Computed values

- H4Si4B2O9 [P1]: DFT (PBE) formation energy -1.9 eV/atom